PBEsol on HSE06 geometries run on monoclinic hafnia (P21/c), palladium at the hafnium position (PdHf), +2 charge state, S = 1, near-C1 symmetry finished: sum of Hf atomic spin populations = -0.05 electrons, sum of O atomic spin populations = 1.90 electrons, sum of Pd atomic spin populations = 0.15 electrons